Q: What does r2SCAN meta-GGA give for BaCu8P4 (I4/m)?
A: The formation energy is -0.35 eV atom⁻¹.

Task: estimate the r2SCAN+rVV10 result for AlKO6Pt2 (C2/m).
Answer: formation energy -1.56 eV atom⁻¹

Q: What does r2SCAN meta-GGA give for CaMg2O6Te (P-1)?
A: The formation energy is -2.40 eV atom⁻¹.

Q: What does r2SCAN+rVV10 give for Ca3Cu2O4I2 (I4/mmm)?
A: The formation energy is -2.01 eV atom⁻¹.

Task: estimate the DFT (PBE) result for BaEuGd2O5 (Cmcm).
Answer: formation energy -3.08 eV atom⁻¹

Q: What does r2SCAN meta-GGA give for AlBiO3 (Cm)?
A: The formation energy is -2.27 eV atom⁻¹.

Task: estimate the r2SCAN meta-GGA result for Al5La2Pd3 (Ibam).
Answer: formation energy -0.82 eV atom⁻¹

Q: What does r2SCAN+rVV10 give for MoI3 (P-62m)?
A: The formation energy is -0.37 eV atom⁻¹.
In experiments on MoI3 (phase not stated), the formation enthalpy is -113 kJ/mol.

Task: estimate the r2SCAN+rVV10 result for Al2CNb3 (P4132).
Answer: formation energy -0.56 eV atom⁻¹

Q: What does r2SCAN meta-GGA give for BaO6PbSeSi (P1)?
A: The formation energy is -2.18 eV atom⁻¹.

Task: estimate the r2SCAN+rVV10 result for LiTl2AlCl6 (Fm-3m).
Answer: formation energy -1.68 eV atom⁻¹

Task: estimate the r2SCAN meta-GGA result for Ba3C3CoN3 (P63/m).
Answer: formation energy -0.73 eV atom⁻¹

Q: What does r2SCAN meta-GGA give for Be2Fe6Nb4Y (P6/mmm)?
A: The formation energy is -0.04 eV atom⁻¹.

Task: estimate the r2SCAN meta-GGA result for LaLuS3 (Cmcm).
Answer: formation energy -2.45 eV atom⁻¹

Task: estimate the r2SCAN+rVV10 result for K3NbO2(O2)2 (Fmm2).
Answer: formation energy -1.91 eV atom⁻¹

Q: What does r2SCAN meta-GGA give for MgZrS2 (R-3m) (no spin)?
A: The formation energy is -1.57 eV atom⁻¹.

Task: estimate the r2SCAN meta-GGA result for TlCu3O2 (P-3m1).
Answer: formation energy -0.49 eV atom⁻¹

Task: estimate the r2SCAN meta-GGA result for Ga3PSe3 (Pc).
Answer: formation energy -0.65 eV atom⁻¹

Q: What does r2SCAN+rVV10 give for patrónite (S4V)?
A: The formation energy is -0.66 eV atom⁻¹.

Task: estimate the r2SCAN meta-GGA result for Fe4RbS5 (C2/m).
Answer: formation energy -0.77 eV atom⁻¹

Task: estimate the r2SCAN meta-GGA result for Na2LiAlF6 (R-3).
Answer: formation energy -3.43 eV atom⁻¹

Task: estimate the r2SCAN meta-GGA result for Cs3Ta2Te6 (Amm2).
Answer: formation energy -0.85 eV atom⁻¹

Task: estimate the r2SCAN meta-GGA result for ABW-type AlO4RbSi.
Answer: formation energy -3.02 eV atom⁻¹

Task: estimate the DFT (PBE) result for SmNi3Sn2 (P-62m).
Answer: formation energy -0.45 eV atom⁻¹

Task: estimate the r2SCAN+D4 result for IrSe2Br (Pnma).
Answer: formation energy -0.31 eV atom⁻¹

Q: What does r2SCAN meta-GGA give for LaPbPd6 (Fm-3m)?
A: The formation energy is -0.55 eV atom⁻¹.

Task: estimate the r2SCAN+rVV10 result for HfMo3Re3 (P-6m2).
Answer: formation energy -0.07 eV atom⁻¹

Q: What does DFT (PBE) give for GeO3Pb (R-3)?
A: The formation energy is -1.47 eV atom⁻¹.

Task: estimate the r2SCAN+U result for Co2Ni2O5 (Cm).
Answer: formation energy -1.14 eV atom⁻¹

Task: estimate the HSE06 hybrid DFT result for cubic O2Sn (Pa-3).
Answer: formation energy -1.57 eV atom⁻¹
When O2Sn (tetragonal, P42/mnm) is measured, the formation enthalpy is -577.6 kJ/mol (298.15 K).

Task: estimate the r2SCAN+rVV10 result for InKS6Tl8 (I4/m).
Answer: formation energy -0.57 eV atom⁻¹

Q: What does r2SCAN meta-GGA give for EuB4O7 (Pmn21)?
A: The formation energy is -2.77 eV atom⁻¹.